Formula  Space group  System  Functional  Density of states N(E) averaged over approximately EF ± 0.2 eV [states/eV per atom]
(110) NiRu surface  P4/mmm, no. 123  10.9 Å thick film  vdW-DF-cx  1.528